Simulation summary

With hybrid DFT (HSE06), we obtain for K2(CO2)(C2O4) in No. 15 a formation energy of -1.50 eV/atom.
Calculations on RhPdIn2 intermetallic in No. 123 with r²SCAN+rVV10 yield a magnetic moment of 0.00 μB/atom.
With r²SCAN with the coupling to phonons, we obtain for Sc2WOs3 intermetallic in No. 194 a Sommerfeld coefficient γ in r2SCAN of 22.49 mJ/(mol K²).
Calculations on Zr4TeS11 in No. 6 with r²SCAN+rVV10 yield a bulk modulus of 39 GPa.
Calculations on WC-type chromium monocarbide with DFT (r2SCAN) yield a density of 6.49 g/cm³, an energy above competing phases of 89 meV/atom, a cohesive energy of 5.47 eV/atom and a states at Fermi level of 0.30 per eV per atom.
With DFT (r2SCAN), we obtain for the (110) surface of NaSrCdAlS4 in Pc a surface energy of 0.41 J/m2.
With DFT (r2SCAN), we obtain for CoNiBe6 intermetallic in No. 123 a magnetic moment of 0.00 μB/atom.
With Boltzmann equation in PET-MAD, on a structure that the potential relaxed and DFT didn't, we obtain for TiPtSi (titanium platinum silicide) in No. 216 (temperature: 300) a share of the lattice thermal conductivity that is tunnelling between modes at 300 K by the Boltzmann equation in a learned potential of 0.65 %, a share of the heat-carrying phonons' scattering that is by four-phonon collisions at 300 K by the Boltzmann equation in a learned potential of 3.5 %, a free path beyond which half of the heat is carried at 300 K by the Boltzmann equation in a learned potential of 186.4 nm, a lattice thermal conductivity along a at 300 K by the Boltzmann equation in a learned potential of 36.96 W/(m K), a lattice thermal conductivity along b at 300 K by the Boltzmann equation in a learned potential of 36.96 W/(m K) and a lattice thermal conductivity along c at 300 K by the Boltzmann equation in a learned potential of 36.96 W/(m K).
Calculations on Ba3O (barium oxide) in No. 193 with r²SCAN+rVV10 yield a magnetic moment of 0.28 μB/atom.
With r²SCAN+rVV10, we obtain for Al4GeSiTe2 in No. 156 a density of 3.68 g/cm³ and a cohesive energy of 3.80 eV/atom.
Calculations on W2MnCoB2 in Pmn21 with DFT (r2SCAN) yield a shear modulus of 194 GPa and a Young's modulus of 482 GPa.
Calculations on Ag2BeGeTe4 in I-4 with r²SCAN+rVV10 yield a magnetic moment of 0.00 μB/atom.